First-principles data

crystal, space group, system, functional, remark, result
Y2RuCd, P4/mmm, -, r²SCAN+rVV10, -, magnetic moment 0.00 μ_B/atom
KErTe2, R-3m, -, r2SCAN, -, "lattice contribution to the thermal conductivity along a at 300 K (Boltzmann transport, r2SCAN functional) 3.29 W m-1 K-1; r2SCAN lattice thermal conductivity κ_L in the b direction at 300 K from the phonon Boltzmann equation 3.29 W m-1 K-1; lattice thermal conductivity along the c axis at 300 K (BTE, r2SCAN) 1.61 W m-1 K-1; κ-weighted median phonon MFP (r2SCAN, BTE, 300 K) 17.0 nm; directionally averaged lattice thermal conductivity κ_l at 300 K for a monoisotopic composition (Peierls–Boltzmann equation, r2SCAN) 2.78 W m-1 K-1; relative weight of four-phonon processes in the scattering of heat-conducting phonons at 300 K (r2SCAN Boltzmann transport) 13.5 %"
monoclinic zinc molybdenum oxide, -, "bands: hse06, direction: fastest, kelvin: 300, field: 300, length: 50, mass: 1.0", "ensemble Monte Carlo (on r²SCAN's valleys corrected by HSE06, with an input set by hand)", with an input chosen by hand, "electron peak velocity v_peak 0.61 10⁷ cm/s; electric field to reach 90% of the maximum electron drift velocity 1100 kV/cm; drop in electron drift velocity from its peak to its value at twice the peak field 6 %; v_drift (electrons, F = 300 kV/cm) 0.32 10⁷ cm/s; average electron energy at 300 kV/cm 0.059 eV; mean electron velocity over the first 50 nm of travel (E = 300 kV/cm) 0.32 10⁷ cm/s"
Y2ZrO5, "C2/m, monoclinic", temperature: 300, r2SCAN, -, "highest principal lattice thermal conductivity (LTC) at 300 K from an r2SCAN phonon BTE calculation 4.60 W m-1 K-1; directionally averaged lattice thermal conductivity κ_l at 300 K for a monoisotopic composition (Peierls–Boltzmann equation, r2SCAN) 3.66 W m-1 K-1; relative weight of four-phonon processes in the scattering of heat-conducting phonons at 300 K (r2SCAN Boltzmann transport) 13.0 %; κ-weighted median phonon MFP (r2SCAN, BTE, 300 K) 23.2 nm; lattice contribution to the thermal conductivity along a at 300 K (Boltzmann transport, r2SCAN functional) 3.47 W m-1 K-1; r2SCAN lattice thermal conductivity κ_L in the b direction at 300 K from the phonon Boltzmann equation 4.60 W m-1 K-1"